Simulation summary

At the r2SCAN+rVV10 level, C$_6$H$_6$BFO$_2$ in #14 shows a shear modulus of 8.2 GPa, a Young modulus of 20.9 GPa, a Poisson's ratio of 0.27, a density of 1.59 g/cc, a bulk modulus (K) of 12.9 GPa and a universal anisotropy of 4.3.
At the r2SCAN meta-GGA level, orthorhombic tantalum(V) nitride shows a mean Bader basin volume V$_{Bader}$ of Ta of 10.0 Å3 and a mean Bader basin volume V$_{Bader}$ of N of 14.4 Å3.
At the r2SCAN meta-GGA level, LaNi$_2$Ga$_2$ in #139 shows a N(E$_F$) of 0.88 per eV per atom.
At the r2SCAN meta-GGA level, Ba$_3$Ag$_2$Ga$_4$ in #12 shows a Drude plasma energy ħΩ_p of 2.95 eV, a r.m.s. Fermi speed of 4.17 ×10⁵ m/s, a ρλ of 26.5 ×10⁻¹⁶ Ω m², a minimum plasma frequency of 1.40 eV, a max. plasma freq. of 3.91 eV and a product of bulk resistivity and mean free path (ρ$_{0λ}$) along the optimal axis of 16.0 ×10⁻¹⁶ Ω m².
According to r2SCAN+rVV10, CsAcTiS$_4$ in #11 has a splitting of the top two valence bands of 0.02 eV.
According to r2SCAN+SOC, SrCuScSe$_3$ in #11 has a valence-band spin-splitting energy of 0.00 meV, a VB spin-splitting coefficient α of 0.00 eV Å, a spin splitting Δ$_{CB}$ of 0.00 meV and a linear spin-splitting coefficient of the conduction band of 0.00 eV Å.
At the r2SCAN meta-GGA level, Ca$_6$CuAg$_5$ in #65 shows a resistivity–mean free path product along the worst axis of 10.1 ×10⁻¹⁶ Ω m².
At the r2SCAN meta-GGA level, Ag$_5$In in #155 shows a C11 of 139 GPa, a C12 of 88.0 GPa, a C13 of 67.0 GPa, a C33 of 158 GPa, a C44 of 21.4 GPa and a C14 of 0.3 GPa.
At the r2SCAN meta-GGA level, Y2Sc2Sn2O in I4/mmm shows an Y 4d orbital occupancy per atom of 2.0, a barycentre of the filled part of the Y 4d band referenced to the Fermi energy of -2.25 eV, a Sc 3d orbital occupancy per atom of 1.7, a barycentre of the filled part of the Sc 3d band referenced to the Fermi energy of -2.77 eV, a Sn 5s orbital occupancy per atom of 1.3 and a barycentre of the filled part of the Sn 5s band referenced to the Fermi energy of -7.96 eV.
According to r2SCAN+rVV10, Ga$_5$P$_3$Te$_3$ in #25 has a nearest-neighbour Ga–P distance of 2.36 Å and a nearest-neighbour Ga–Te distance of 2.57 Å.
At the r2SCAN meta-GGA level, CuMn2GeS4 in I-42m shows a mean Bader effective charge Q$_B$ of Cu of 0.56 e, a mean Bader effective charge Q$_B$ of Mn of 1.20 e, a mean Bader effective charge Q$_B$ of Ge of 1.07 e and a mean Bader effective charge Q$_B$ of S of -1.00 e.
At the r2SCAN meta-GGA level, Na2Ga2SiS6 in Fdd2 shows a modulus of the gallium nuclear quadrupole coupling e²Qq/h of 14.6 MHz, a highest ν$_{NQR}$(Ga) of 7.98 MHz, a V$_{zz}$(Si) of -0.65 ×10²¹ V/m² and an EFG asymmetry parameter η at the Si site of 0.08.